DFT results

La9Co2NiBi3 (space group P-3m1), +2.4% uniaxial strain along [1-100], other dimensions held by PET-MAD-S 1.6 (machine-learned potential) → energy relative to the unstrained cell 3.446 meV/atom, uniaxial stress, positive in tension 1.480 GPa
Ti₂Fe₃Al (space group P4/mmm), +3% uniaxial strain along [001], other dimensions held by PET-OMat-S (machine-learned potential) → energy relative to the unstrained cell 10.92 meV/atom, uniaxial stress, positive in tension 8.932 GPa
UCu₂P₂O₁₀ (space group C2/m), +2% biaxial strain in the (010) plane by SevenNet-0 (machine-learned potential) → energy relative to the unstrained cell 3.459 meV/atom, mean in-plane stress, positive in tension 2.000 GPa
zinc-blende GaSb (space group F-43m), -2.4% biaxial strain in the (001) plane, other dimensions held by DFT-r2SCAN → energy relative to the unstrained cell 14.07 meV/atom, mean in-plane stress, positive in tension -3.337 GPa